{"formula": "(010)-oriented CsTlCu₂Cl₄ surface", "sg": "I222", "case": "film thickness 4.0 Å", "xc": "LDA", "calculated smallest direct gap [eV]": 3.303}
{"formula": "La2ZnPtO6", "sg": "R-3", "case": "(11-20) surface, 11.4 Å film", "xc": "HISS+SOC", "calculated smallest direct gap [eV]": 2.962}
{"formula": "BeZnTe₂", "sg": "I4̄2d", "xc": "TM", "calculated smallest direct gap [eV]": 2.097}
{"formula": "CsY₂TlSe₄", "sg": "P6̄m2", "xc": "HSEsol", "calculated smallest direct gap [eV]": 2.926}
{"formula": "(100)-oriented MgAg₂GeO₄ surface", "sg": "I4̄", "case": "film thickness 10.0 Å", "xc": "r2SCAN", "calculated smallest direct gap [eV]": 1.046}
{"formula": "YGaN₂", "sg": "P3m1", "xc": "HSE06", "calculated smallest direct gap [eV]": 2.343}
{"formula": "(112̄0)-oriented BaSrSeTe surface", "sg": "R3m", "case": "film thickness 7.0 Å", "xc": "PBEsol+D3(BJ)", "calculated smallest direct gap [eV]": 1.042}
{"formula": "KCaBrI₂", "sg": "P2₁/m", "xc": "HSE06", "remark": "doubtful: it relaxed to a cell whose proportions differ from the given one's by over 8%", "calculated smallest direct gap [eV]": 5.151}
{"formula": "La₂PbI₂", "sg": "P3̄m1", "case": "sheet, thickness of 2 layers", "xc": "HISS+SOC", "calculated smallest direct gap [eV]": 0.713}
{"formula": "(101̄0)-oriented AlSiO₃ surface", "sg": "P3̄1m", "case": "film thickness 4.1 Å", "xc": "PBEsol", "calculated smallest direct gap [eV]": 2.999}
{"formula": "Na4CdAs2", "sg": "R-3m", "case": "(11-20) surface, 5.1 Å film", "xc": "HSE06", "calculated smallest direct gap [eV]": 1.417}
{"formula": "(100)-oriented MgPb₂Sn₂Se₅ surface", "sg": "Imm2", "case": "film thickness 8.3 Å", "xc": "HSEsol", "calculated smallest direct gap [eV]": 1.531}
{"formula": "Pb₄CdS₅", "sg": "I4/m", "xc": "PBEsol", "calculated smallest direct gap [eV]": 0.821}
{"formula": "(112̄0)-oriented CdInSbS surface", "sg": "R3m", "case": "film thickness 6.6 Å", "xc": "HSEsol", "calculated smallest direct gap [eV]": 1.748}
{"formula": "(010)-oriented Hg₃S₂Se surface", "sg": "Cc", "case": "film thickness 19.0 Å", "xc": "HSE06", "calculated smallest direct gap [eV]": 0.789}
{"formula": "Sr5Se4Te", "sg": "I4/m", "case": "(001) surface, 9.4 Å film", "xc": "BEEF-vdW", "calculated smallest direct gap [eV]": 2.366}